Calculated properties

PdSi2 (Pnnm)
functional: PET-MAD-S 1.6 (machine-learned potential)
remark: without LO-TO splitting
highest phonon wavenumber at q = 0 (without LO–TO splitting): 421 cm⁻¹

Ge2SSe, 2D slab
functional: PET-OMat-S (machine-learned potential)
remark: doubtful: it relaxed to a cell whose proportions differ from the given one's by over 8%; without LO-TO splitting
highest phonon wavenumber at q = 0 (without LO–TO splitting): 299 cm⁻¹

CrVC (P-31m)
functional: SevenNet-l3i5 (machine-learned potential)
remark: without LO-TO splitting
highest phonon wavenumber at q = 0 (without LO–TO splitting): 703 cm⁻¹

AuPt6Fe (P4/mmm)
functional: EAM (force field)
remark: without LO-TO splitting
highest phonon wavenumber at q = 0 (without LO–TO splitting): 195 cm⁻¹

IrBa2N6 (Fm-3m)
functional: HSE06
remark: without LO-TO splitting
highest phonon wavenumber at q = 0 (without LO–TO splitting): 617 cm⁻¹

CrAlF6 (R-3)
functional: MACE-MPA-0 (machine-learned potential)
remark: without LO-TO splitting
highest phonon wavenumber at q = 0 (without LO–TO splitting): 641 cm⁻¹

Au2Hf (I4/mmm), at 3 GPa
functional: PBEsol
remark: without LO-TO splitting
highest phonon wavenumber at q = 0 (without LO–TO splitting): 154 cm⁻¹

SnSc2Sb (Cmcm)
functional: HSE06
remark: without LO-TO splitting
highest phonon wavenumber at q = 0 (without LO–TO splitting): 242 cm⁻¹

RbNaO6 (C2/m)
functional: MACE-MPA-0 (machine-learned potential)
remark: doubtful: it relaxed to a cell whose proportions differ from the given one's by over 8%; without LO-TO splitting
highest phonon wavenumber at q = 0 (without LO–TO splitting): 1282 cm⁻¹

TiZr3S4Se4 (P3m1)
functional: rVV10
remark: without LO-TO splitting
highest phonon wavenumber at q = 0 (without LO–TO splitting): 326 cm⁻¹

Zn2ScCaGe2 (P-3m1)
functional: MACE-MPA-0 (machine-learned potential)
remark: without LO-TO splitting
highest phonon wavenumber at q = 0 (without LO–TO splitting): 238 cm⁻¹

V2Nb2Si3 (C2/m)
functional: HSE06
remark: without LO-TO splitting
highest phonon wavenumber at q = 0 (without LO–TO splitting): 463 cm⁻¹

Ta2Cr2C3 (C2/m)
functional: HSE06
remark: without LO-TO splitting
highest phonon wavenumber at q = 0 (without LO–TO splitting): 772 cm⁻¹

V2LiNaS4 (P-3m1)
functional: rVV10
remark: without LO-TO splitting
highest phonon wavenumber at q = 0 (without LO–TO splitting): 428 cm⁻¹

Ni3Pt4Cu (I4/mmm)
functional: MACE-MPA-0 (machine-learned potential)
remark: without LO-TO splitting
highest phonon wavenumber at q = 0 (without LO–TO splitting): 223 cm⁻¹

YBaSe2Cl (P4/mmm)
functional: PET-MAD-S 1.6+D3(BJ) (machine-learned potential)
remark: without LO-TO splitting
highest phonon wavenumber at q = 0 (without LO–TO splitting): 356 cm⁻¹